DFT results

bare monoclinic HfO2(001), surface Hf atom (bonded to 6 O; 0.9 Å below the adsorbate-free surface's top heavy atom) beside intact adsorbed Ru(EtCp)2, coverage 0.95 per nm²
functional: PBEsol ΔSCF on r2SCAN+rVV10 geometries
remark: its lab check passed, but had no case like this; the surface is metastable, as it has a lower form; partly dissociated, with a bond stretched by over 18%; its calibration, in a metal, may not carry over; a bond of the surface opens; less sure, as electrons probably drifted into a level that the hole pulls down; less sure for a transition metal in a compound
Hf 4f7/2 BE (vs. E_vac of the adsorbate-free surface, one-point calibration to experiment): 21.63 eV